DFT (LDA) gives B2 AlIr in No. 221 a mean Fermi velocity of 4.469 10⁵ m/s. DFT-r2SCAN predicts that intermetallic WNb in No. 221 (remark: doubtful) has a mean Fermi velocity of 7.859 10⁵ m/s. DFT (LDA) predicts that intermetallic Ru<sub>2</sub>PtNi in No. 187 has a mean Fermi velocity of 3.211 10⁵ m/s. DFT-PBE predicts that L12 Cu<sub>3</sub>Pt (remark: doubtful) has a mean Fermi velocity of 5.388 10⁵ m/s. DFT-r2SCAN predicts that intermetallic TaTiMo in No. 156 (remark: doubtful) has a mean Fermi velocity of 3.438 10⁵ m/s. RPBE gives D022 VAl3 in I4/mmm (+3% biaxial strain in the (001) plane, other dimensions held) a mean Fermi velocity of 2.072 10⁵ m/s. DFT-PBE predicts that hcp Re in P63/mmc (-2.4% biaxial strain in the (0001) plane) (remark: doubtful) has a mean Fermi velocity of 5.713 10⁵ m/s. DFT-r2SCAN predicts that the vanadium niobium carbide VNbC in No. 156 (lattice parameters set to TaNbC values) (remark: doubtful) has a mean Fermi velocity of 2.289 10⁵ m/s, a Drude plasma energy (in the basal plane) of 2.264 eV, a Drude plasma energy (along c) of 2.447 eV and a resistivity times mean free path, ρλ (along c) of 26.56 10⁻¹⁶ Ω m². MS2 predicts that BiIn2 in Fm-3m (on the lattice of AuIn2) has a mean Fermi velocity of 8.252 10⁵ m/s. DFT-PBEsol gives B2 CuPd in No. 221 a mean Fermi velocity of 3.686 10⁵ m/s, a Drude plasma energy (mean over directions) of 6.059 eV and a resistivity times mean free path, ρλ (mean over directions) of 8.322 10⁻¹⁶ Ω m². r²SCAN+SOC predicts that intermetallic Ru<sub>3</sub>Ag in No. 123 (remark: doubtful) has a mean Fermi velocity of 3.812 10⁵ m/s. DFT-r2SCAN predicts that intermetallic TiTaAl<sub>2</sub> in No. 123 (remark: doubtful) has a mean Fermi velocity of 4.137 10⁵ m/s. DFT-r2SCAN gives intermetallic AuAg<sub>2</sub>In in No. 156 (remark: doubtful) a mean Fermi velocity of 11.96 10⁵ m/s. DFT-PBE gives strontium monosilicide in No. 63 (lattice parameters set to BaSi values) (remark: doubtful) a mean Fermi velocity of 3.760 10⁵ m/s. AM05 gives hafnium(II) bromide in No. 225 (remark: doubtful) a mean Fermi velocity of 2.117 10⁵ m/s. AM05 gives cubic rhenium(VI) oxide in No. 221 a mean Fermi velocity of 8.870 10⁵ m/s.